formula, symmetry, measured, method, result
AgAu2, I4/mmm, -, r2SCAN, density 15.90 g/cm³; energy above competing phases 7 meV/atom; states at Fermi level 0.26 per eV per atom
Pt2CuZn, P4/mmm, -, r2SCAN, density 15.61 g/cm³; energy above competing phases 2 meV/atom; cohesive energy 4.60 eV/atom; states at Fermi level 0.35 per eV per atom
K2Sn2O3, I213, "K2Sn2O3 (rhombohedral, R-3m): density 3.98 g/cm³", r²SCAN+rVV10, density 4.26 g/cm³; cohesive energy 4.11 eV/atom
B20 PdGa, -, -, LDA, density 10.36 g/cm³; states at Fermi level 0.26 per eV per atom
BaPb3Cl8, "Pm-3m, #221", -, r²SCAN+rVV10, density 4.96 g/cm³; energy above competing phases 36 meV/atom; cohesive energy 3.66 eV/atom
Na3LiWO5, P-1, -, r2SCAN, density 4.98 g/cm³; energy above competing phases -2 meV/atom; cohesive energy 4.93 eV/atom
Hg3Pb, "Pm-3m, #221", -, r2SCAN, density 12.83 g/cm³; cohesive energy 0.99 eV/atom; states at Fermi level 0.55 per eV per atom
TiAu2, "I4/mmm, #139", -, r2SCAN, density 14.50 g/cm³; energy above competing phases -61 meV/atom; cohesive energy 4.33 eV/atom; states at Fermi level 0.41 per eV per atom
LaRhSi2, "Cmcm, #63", -, r²SCAN+rVV10, density 6.45 g/cm³; energy above competing phases 6 meV/atom; cohesive energy 5.92 eV/atom; states at Fermi level 0.47 per eV per atom
Cs2SeI6, "Fm-3m, #225", -, r²SCAN+rVV10, density 4.89 g/cm³; energy above competing phases -1 meV/atom; cohesive energy 2.29 eV/atom
KAlTe2, "I4/mcm, #140", -, r²SCAN+rVV10, density 4.21 g/cm³; cohesive energy 3.37 eV/atom
Ga3Al, Cm, -, r2SCAN, density 5.08 g/cm³; energy above competing phases 24 meV/atom; states at Fermi level 0.14 per eV per atom